crystal & symmetry & theory & result \\
\hline
K$_4$Pu$_3$ZrSe$_8$ & No. 166 & r²SCAN+rVV10 & mean Bader charge (K) 0.79 e; mean Bader charge (Pu) 1.66 e; mean Bader charge (Zr) 2.02 e; mean Bader charge (Se) -1.27 e \\
KNa$_2$AgO$_2$ & No. 58 & r2SCAN & mean Bader charge (K) 0.79 e; mean Bader charge (Na) 0.85 e; mean Bader charge (Ag) 0.20 e; mean Bader charge (O) -1.34 e \\
Ag2HgSI2 & Cmc21 & r²SCAN+rVV10 & mean Bader charge (Ag) 0.37 e; mean Bader charge (Hg) 0.55 e; mean Bader charge (S) -0.51 e; mean Bader charge (I) -0.39 e \\
Mg$_2$InGa$_9$ & No. 123 & r2SCAN & mean Bader charge (Mg) 1.57 e; mean Bader charge (In) 0.22 e; mean Bader charge (Ga) -0.37 e \\
Pd$_3$PtSi$_2$ & No. 26 & r2SCAN & mean Bader charge (Pd) -0.43 e; mean Bader charge (Pt) -0.66 e; mean Bader charge (Si) 0.98 e \\
Li$_4$Y$_3$ScS$_8$ & No. 166 & r2SCAN & mean Bader charge (Li) 0.91 e; mean Bader charge (Y) 2.01 e; mean Bader charge (Sc) 1.90 e; mean Bader charge (S) -1.45 e \\
Zr3Cu2Au & P4mm & r2SCAN & mean Bader charge (Zr) 1.07 e; mean Bader charge (Cu) -0.88 e; mean Bader charge (Au) -1.18 e \\
tau-Hf$_2$Co$_{21}$B$_6$ & - & r2SCAN & mean Bader charge (Hf) 1.64 e; mean Bader charge (Co) -0.01 e; mean Bader charge (B) -0.52 e \\
Sr$_6$MnO$_8$ & No. 225 & r²SCAN+U & mean Bader charge (Sr) 1.55 e; mean Bader charge (Mn) 1.95 e; mean Bader charge (O) -1.41 e \\
Nb6HI11 & Pccn & r²SCAN+rVV10 & mean Bader charge (Nb) 1.02 e; mean Bader charge (H) -0.52 e; mean Bader charge (I) -0.51 e \\
Pt2NiSn & I4/mmm & r2SCAN & mean Bader charge (Pt) -0.65 e; mean Bader charge (Ni) 0.22 e; mean Bader charge (Sn) 1.08 e \\
LiTlPb$_2$Cl$_6$ & No. 146 & r²SCAN+rVV10 & mean Bader charge (Li) 0.92 e; mean Bader charge (Tl) 0.74 e; mean Bader charge (Pb) 1.34 e; mean Bader charge (Cl) -0.72 e \\
Co$_4$InS$_8$ & No. 216 & r2SCAN & mean Bader charge (Co) 0.80 e; mean Bader charge (In) 1.30 e; mean Bader charge (S) -0.56 e \\
Y2Pd3ZnAl4 & P-4m2 & r2SCAN & mean Bader charge (Y) 1.75 e; mean Bader charge (Pd) -2.65 e; mean Bader charge (Zn) -0.91 e; mean Bader charge (Al) 1.35 e \\
Ba$_4$Sn$_2$O & No. 11 & r2SCAN & mean Bader charge (Ba) 1.22 e; mean Bader charge (Sn) -1.71 e; mean Bader charge (O) -1.45 e \\
Ca$_2$Ni$_3$CuSb$_4$ & No. 115 & r2SCAN & mean Bader charge (Ca) 1.43 e; mean Bader charge (Ni) -0.40 e; mean Bader charge (Cu) -0.12 e; mean Bader charge (Sb) -0.38 e \\